When I-covered InP(110) at a coverage of 8.2 I atoms/nm², starting from the clean surface (1.47 nm² cell) is calculated with r2SCAN+rVV10 (remark: a rebuilt layer, which a real surface needn't reach), the initial-state mean Bader charge of the surface phosphorus atoms that go on to bond 1 added I is -0.82 e, the mean Bader charge of surface P bonded to 1 added I, after modification is -0.60 e, the average backbond length to In before the modification for surface P bound to 1 of the added I (intact backbonds only) is 2.528 Å and the average backbond length to In after the modification for surface P bound to 1 of the added I (intact backbonds only) is 2.564 Å.

When the clean Cu(100) surface after uptake of 11.8 S atoms/nm² (1.01 nm² cell) is calculated with r2SCAN+rVV10 (remark: a rebuilt layer, which a real surface needn't reach), the initial-state mean Bader charge of the surface copper atoms that go on to bond 1 added S is 0.02 e, the mean Bader charge of surface Cu bonded to 1 added S, after modification is 0.12 e, the average backbond length to Cu before the modification for surface Cu bound to 1 of the added S (intact backbonds only) is 2.515 Å and the average length of the unbroken Cu–Cu back bonds after surface modification, for surface Cu atoms with 1 added S attached is 2.522 Å.

When initially bare Cu2O(111), after adsorbing 9.7 HBr per nm² (1.24 nm² cell) is calculated with r2SCAN+rVV10 (remark: a rebuilt layer, which a real surface needn't reach), the average Bader atomic charge before the modification, for lifted surface O bonded to 2 of the added H is -1.08 e and the mean Bader charge of lifted surface O bonded to 2 H from the added atoms, after modification is -1.18 e.

We ran r2SCAN+rVV10 on initially bare Ru(10-10), after adsorbing 2.2 Cl per nm² (0.92 nm² cell) (remark: its electronic state is in doubt; r2SCAN+rVV10's magnetism here may be an artefact) and found that its initial-state mean Bader charge of the surface ruthenium atoms that go on to bond 1 added Cl is -0.04 e, its mean Bader charge of surface Ru bonded to 1 added Cl, after modification is 0.13 e, its average backbond length to Ru before the modification for surface Ru bound to 1 of the added Cl (intact backbonds only) is 2.627 Å and its average length of the unbroken Ru–Ru back bonds after surface modification, for surface Ru atoms with 1 added Cl attached is 2.648 Å.

When HBr-adsorbed GaN(101̄0) (surface density 4.1 HBr nm⁻², no preadsorbed species) (0.99 nm² cell) is calculated with r2SCAN+rVV10, the initial-state mean Bader charge of the surface gallium atoms that go on to bond 1 added Br is 1.55 e, the mean Bader charge of surface Ga bonded to 1 added Br, after modification is 1.62 e, the average backbond length to N before the modification for surface Ga bound to 1 of the added Br (intact backbonds only) is 1.867 Å and the average backbond length to N after the modification for surface Ga bound to 1 of the added Br (intact backbonds only) is 1.941 Å.

When the clean Rh(100) surface after uptake of 13.9 Br atoms/nm² (1.15 nm² cell) is calculated with r2SCAN+rVV10 (remark: a rebuilt layer, which a real surface needn't reach; its electronic state is in doubt), the initial-state mean Bader charge of the surface rhodium atoms that go on to bond 2 added Br is -0.04 e, the mean Bader charge of surface Rh bonded to 2 added Br, after modification is 0.16 e, the average backbond length to Rh before the modification for surface Rh bound to 2 of the added Br (intact backbonds only) is 2.644 Å and the average length of the unbroken Rh–Rh back bonds after surface modification, for surface Rh atoms with 2 added Br attached is 2.645 Å.

When the clean Ta(110) surface after uptake of 1.1 Cl atoms/nm² (0.92 nm² cell) is calculated with r2SCAN+rVV10, the initial-state mean Bader charge of the surface tantalum atoms that go on to bond 1 added Cl is -0.12 e, the mean Bader charge of surface Ta bonded to 1 added Cl, after modification is 0.09 e, the average backbond length to Ta before the modification for surface Ta bound to 1 of the added Cl (intact backbonds only) is 2.825 Å and the average length of the unbroken Ta–Ta back bonds after surface modification, for surface Ta atoms with 1 added Cl attached is 2.853 Å.

When the clean Ir(100) surface after uptake of 0.9 I atoms/nm² (1.18 nm² cell) is calculated with r2SCAN+rVV10, the initial-state mean Bader charge of the surface iridium atoms that go on to bond 1 added I is -0.06 e, the mean Bader charge of surface Ir bonded to 1 added I, after modification is -0.06 e, the average backbond length to Ir before the modification for surface Ir bound to 1 of the added I (intact backbonds only) is 2.673 Å and the average length of the unbroken Ir–Ir back bonds after surface modification, for surface Ir atoms with 1 added I attached is 2.699 Å.

When the clean Ag(111) surface after uptake of 6.9 O atoms/nm² (0.86 nm² cell) is calculated with r2SCAN+rVV10 (remark: a rebuilt layer, which a real surface needn't reach), the average Bader atomic charge before the modification, for lifted surface Ag bonded to 2 of the added O is -0.02 e, the mean Bader charge of lifted surface Ag bonded to 2 O from the added atoms, after modification is 0.53 e, the pre-modification mean bond distance of intact back bonds to Ag for lifted surface Ag coordinated by 2 added O is 2.883 Å and the ⟨d_Ag–Ag⟩ of intact back bonds on the modified surface (lifted surface Ag bearing 2 added O) is 2.962 Å.

We ran r2SCAN+rVV10 on fluorinated monoclinic HfO₂(1̄11) (restructured, F-bearing) after a surface uptake of 6.1 HF nm⁻² (1.31 nm² cell) (remark: a rebuilt layer, which a real surface needn't reach) and found that its average Bader atomic charge before the modification, for lifted surface Hf bonded to 3 of the added F is 2.77 e and its mean Bader charge of lifted surface Hf bonded to 3 F from the added atoms, after modification is 2.89 e.

We ran r2SCAN+rVV10 on initially bare NbN(100) in which 10.3 N per nm² have been substituted by O (0.78 nm² cell) (remark: a rebuilt layer, which a real surface needn't reach) and found that its initial-state mean Bader charge of the surface niobium atoms that go on to bond 1 added O is 1.63 e, its mean Bader charge of surface Nb bonded to 1 added O, after modification is 1.46 e, its average backbond length to N before the modification for surface Nb bound to 1 of the added O (intact backbonds only) is 2.228 Å and its average backbond length to N after the modification for surface Nb bound to 1 of the added O (intact backbonds only) is 2.227 Å.

We ran r2SCAN+rVV10 on initially bare tetragonal SrTiO3(001), TiO2-ended, after adsorbing 5.0 HCl per nm² (1.21 nm² cell) (remark: a rebuilt layer, which a real surface needn't reach) and found that its initial-state mean Bader charge of the surface oxygen atoms that go on to bond 1 added H is -1.25 e, its mean Bader charge of surface O bonded to 1 added H, after modification is -1.32 e, its mean length of the intact back bonds to Sr, Ti before the modification (surface O bonded to 1 H of the added atoms) is 2.311 Å and its mean length of the intact back bonds to Sr, Ti after the modification (surface O bonded to 1 H of the added atoms) is 2.442 Å.